r2SCAN shifted to the HSE06 gap gives Li3LuB2O6 (space group P2_1/c) a refractive index at 589 nm (along b) of 1.66, a refractive index at 589 nm (at 28° from c) of 1.67 and a refractive index at 589 nm (at 57° from a) of 1.69.

r2SCAN shifted to the HSE06 gap predicts that PuLa3O8 (space group Cmcm) has a refractive index at 589 nm (along a) of 2.34, a refractive index at 589 nm (along b) of 2.33 and a refractive index at 589 nm (along c) of 2.36.

r2SCAN+rVV10 shifted to the HSE06 gap predicts that Sn4SeS3 (space group Pm) has a refractive index at 589 nm (at 3° from a) of 4.22, a refractive index at 589 nm (along b) of 4.86 and a refractive index at 589 nm (nearly perpendicular to the ab plane) of 5.24.

r2SCAN+U shifted to the HSE06 gap predicts that MgFeP2O7 (space group P-1) has a refractive index at 589 nm (at 42° from c) of 1.67, a refractive index at 589 nm (at 55° from a) of 1.69 and a refractive index at 589 nm (at 30° from b) of 1.70.

r2SCAN shifted to the HSE06 gap predicts that Mg2CaK3H9 (space group P-3m1) has a refractive index at 589 nm (across c) of 1.78 and a refractive index at 589 nm (along c) of 1.77.

r2SCAN shifted to the HSE06 gap gives FeLaN2 (space group P3_121) a refractive index at 589 nm (across c) of 3.46 and a refractive index at 589 nm (along c) of 3.64.

r2SCAN shifted to the HSE06 gap predicts that KTlBaF6 (space group P-31c) has a refractive index at 589 nm (across c) of 1.49 and a refractive index at 589 nm (along c) of 1.47.

r2SCAN+rVV10 shifted to the HSE06 gap predicts that C7H9Cl4Hg2NO (space group P-1) has a refractive index at 589 nm (at 18° from a) of 1.75, a refractive index at 589 nm (at 34° from c) of 1.89 and a refractive index at 589 nm (at 22° from b) of 1.96.